Mg3Y4Ga in P4/mmm by PET-OMat-S (machine-learned potential) => G_H 23.77 GPa, Young's modulus (Voigt–Reuss–Hill average) 60.51 GPa, C11 59.44 GPa, C12 38.70 GPa, C13 37.13 GPa, C33 55.13 GPa
Ti5ZnCd2 in I4/mmm by PET-OMAD-S (machine-learned potential) => G_H 50.99 GPa, Young's modulus (Voigt–Reuss–Hill average) 131.2 GPa, C11 141.8 GPa, C12 93.88 GPa, C13 72.68 GPa, C33 159.3 GPa
AgInP2SeS5 in P1 by PET-MAD-S 1.6+D3(BJ) (machine-learned potential) => G_H 14.84 GPa, Young's modulus (Voigt–Reuss–Hill average) 38.09 GPa, Hill-averaged Poisson ratio 0.283
Li2CdGeS3Te in Cm by MACE-MPA-0 (machine-learned potential) => G_H 14.28 GPa, Young's modulus (Voigt–Reuss–Hill average) 37.18 GPa, Hill-averaged Poisson ratio 0.302, polycrystalline longitudinal sound velocity 3.714 km s⁻¹, transverse elastic wave velocity in the polycrystal 1.979 km s⁻¹, elastic-constant Debye temperature T_D 228.0 K